Within HISS, an Al dopant on a Hf site in monoclinic HfO2 (net magnetization 2 μB (q = +1), 1 μB (q = 0)) (remark: the same atoms are lower as another defect; such values missed their lab check) is found to have a vertical emission energy if radiative (electron capture at charge +1) of 4.22 eV.